Computed values

interstitial H near the interface of Si3N4 on the polar faces of GaN, in a-Si3N4, 0.9 Å from the Si3N4/GaN(000-1) interface (N face, interface 2), bound to 1 N for q = +1 and 1 Si for q = -1 by HSE06 (remark: one site in one model; a metastable level; this method missed its lab check) → position of the vertical 0 → -1 level above the top of the valence band of GaN 1.96 eV, Franck-Condon relaxation energy in charge state -1 after the vertical transition from 0 0.69 eV, position of the vertical -1 → 0 level above the top of the valence band of GaN 0.65 eV, Franck-Condon relaxation energy in charge state 0 after the vertical transition from -1 0.61 eV, offset ΔQ of the potential energy minima in the configuration coordinate diagram, 0/-1 2.0 amu^½ Å
O vacancy near the interface of SiO2 on polar GaN surfaces, 2.7 Å from the N-face GaN (000-1) interface (interface 2) into the amorphous SiO2, bonded to 2 Si by HSE06 (remark: one site in one model; a metastable level; this method missed its lab check; includes rebonding) → position of the vertical 0 → +1 level above the top of the valence band of GaN 0.34 eV, Franck-Condon relaxation energy in charge state +1 after the vertical transition from 0 2.16 eV, offset ΔQ of the potential energy minima in the configuration coordinate diagram, +1/0 8.1 amu^½ Å
Ga vacancy near the interface of Al2O3 on GaN(0001), d = 6.1 Å from interface 1 into GaN, (0001) Ga-face of GaN abutting Al2O3, NN: 4 N by HSE06 (remark: one site in one model; a metastable level; a broken-symmetry spin state; this method missed its lab check) → position of the vertical +1 → 0 level above the top of the valence band of GaN 1.11 eV, Franck-Condon relaxation energy in charge state 0 after the vertical transition from +1 0.39 eV, position of the vertical 0 → +1 level above the top of the valence band of GaN 0.22 eV, Franck-Condon relaxation energy in charge state +1 after the vertical transition from 0 0.50 eV, offset ΔQ of the potential energy minima in the configuration coordinate diagram, +1/0 1.9 amu^½ Å